- LaAgAl6 (P4/mmm), constrained to the SrAgAl6 lattice: HISS+SOC DOS near EF (about ±0.2 eV) 0.206 states/eV per atom
- BaCaCd2Ag2 (P-3m1): PBEsol DOS near EF (about ±0.2 eV) 0.615 states/eV per atom, Voigt–Reuss–Hill shear modulus 15.13 GPa, VRH Young's modulus 40.13 GPa, elastic constant C11 76.11 GPa, elastic constant C12 41.15 GPa, elastic constant C13 23.36 GPa